First-principles data

* Rb2NaTmCl6 [No. 225]: r2SCAN+rVV10 ΔEf -2.48 eV atom⁻¹
* TiNb2Ru3As3 [No. 44]: r2SCAN ΔEf -0.60 eV atom⁻¹
* Cs2Ba(O2)2 [No. 70]: r2SCAN ΔEf -1.54 eV atom⁻¹
* ilmenite-type MnVO3 [No. 2]: r2SCAN+U+rVV10 ΔEf -2.33 eV atom⁻¹
* K2Ti(BO3)2 [R-3m]: r2SCAN+rVV10 ΔEf -2.77 eV atom⁻¹
* skutterudite SrRu4Sb12: r2SCAN ΔEf -0.36 eV atom⁻¹
* CuInF6 [No. 163]: r2SCAN ΔEf -2.22 eV atom⁻¹
* NiFe2O4 [R3m]: PBE+U ΔEf -1.50 eV atom⁻¹ [experiment: NiFe2O4 (cubic, Fd-3m): formation enthalpy = -1077 kJ/mol]
* NiPd [No. 141]: r2SCAN ΔEf 0.04 eV atom⁻¹
* Zr2Be3Si [P63/mmc]: PBE ΔEf -0.33 eV atom⁻¹
* BeCO3 [No. 142]: r2SCAN ΔEf -2.05 eV atom⁻¹ [experiment: BeCO3 (phase not stated): formation enthalpy = -245 kcal/mol (298.15 K)]
* CaAgSn [Pnma]: r2SCAN ΔEf -0.54 eV atom⁻¹